Simulation summary

the reaction Ru(PhEt)(chd)* → Ru(cyclo[CH2CHCHCHCHCH])(PhEt)* + H* on Ru(10-15) precovered with 5.9 NH per nm², 1.69 nm² cell, PhEt: ethylbenzene, chd: 1,3-cyclohexadiene | RPBE//rev-vdW-DF2 (remark: the barrier may be far too high, as the path may not begin at the reactant's lowest pose; the layer rearranges into a higher form than its reference, and a lower one may exist; the search may have missed a lower arrangement of the layer; the barrier may be too low, as DFT didn't follow the whole path) | E$_{TS}$ − E(gas-phase reactant) 1.50 eV
elementary step HCHO* → HCO* + H* on C$_6$H$_6$-covered Mo(110) with 1.7 preadsorbed C$_6$H$_6$ per nm², slab area 1.75 × 10⁻¹⁴ cm² per cell | r²SCAN+rVV10//rev-vdW-DF2 (remark: the same calculation in rev-vdW-DF2 missed its lab check on clean surfaces' barriers; any barrier to entering the layer is left out) | E$_{TS}$ − E(gas-phase reactant) -2.27 eV
reaction Rh(acac)(cod)* → Rh(cyclo[CH2CH2CHCHCH2CHCHCH])(acac)* + H* on Rh(211) precovered with 7.3 CO per nm², 1.78 nm² cell, acac: acetylacetonate, cod: 1,5-cyclooctadiene | rev-vdW-DF2 (remark: this method missed its lab check on clean surfaces' barriers; any barrier to entering the layer is left out) | E$_{TS}$ − E(gas-phase reactant) -0.60 eV
hydrogen loss from adsorbed CH$_3$OH (CH$_3$OH* → CH$_3$O* + H*) on the Ir(111) slab carrying 1.9 preadsorbed C5H4Me groups per nm², slab area 1.61 × 10⁻¹⁴ cm² per cell | optB88-vdW//rev-vdW-DF2 (remark: the same calculation in rev-vdW-DF2 missed its lab check on clean surfaces' barriers; any barrier to entering the layer is left out) | E$_{TS}$ − E(gas-phase reactant) 0.05 eV